First-principles data

crystal	space group	method	ΔEf [eV per atom]
Sr2IrCuN	P4/mmm	r2SCAN	-0.45
YTiSn	P4/nmm	r2SCAN	-0.64
K2TlMnBr6	P-1	r2SCAN+U+rVV10	-1.36
Bi2CmTiNbO9	P21	r2SCAN	-2.62
CaMg14Co	Pm	r2SCAN	0.07
Cu3Ag2Au3	Immm	r2SCAN	-0.02
K5AsS4Cl2	Amm2	r2SCAN+rVV10	-1.41
AgHg5O6	P-1	r2SCAN+rVV10	-0.36
La4Mg3Co	P4/mmm	r2SCAN	-0.07
MgIr2B2	Fddd	r2SCAN	-0.49
Ba2Mg3AgBi4	P-4m2	r2SCAN+rVV10	-0.59
Ba2ZnBiSb	P21/m	r2SCAN+rVV10	-0.97
YAlSe3	Pm	r2SCAN+rVV10	-1.53
NbIrAl2	P4/mmm	r2SCAN	-0.72
Mg2CuIn3	Cmcm	r2SCAN	-0.05
Hf3Pd4Bi2Sb2	I-42m	r2SCAN	-0.64
Pd5Zn	C2/m	r2SCAN	-0.23
Sr2CaPt4Sn3	P-4m2	r2SCAN	-0.88
Rb2PuO2Br4	C2/m	r2SCAN+U	-2.02
Ba2Pt3AgGe4	P-4m2	r2SCAN	-0.69
CaAg2US4	Cm	r2SCAN	-1.32
BaCu2V2O8	I-42d	r2SCAN+U	-2.14
Sc3RuZn8	P3m1	r2SCAN	-0.36
La3Pt8Ge	R3m	r2SCAN	-1.00
Y5Bi2	C2/c	r2SCAN+rVV10	-0.59
Fe3Co2Ir	Cmmm	r2SCAN	-0.20
Na3La2PaSe6	C2/m	r2SCAN+rVV10	-1.82
SrAgAu4	F-43m	r2SCAN	-0.44
MnRhCuAu	I-4m2	r2SCAN	-0.21
Ba6MgGa2	Immm	r2SCAN	-0.22
Cs2OsO4	Cmcm	r2SCAN+rVV10	-1.51
MoNiAs2	P63/mmc	r2SCAN	-0.32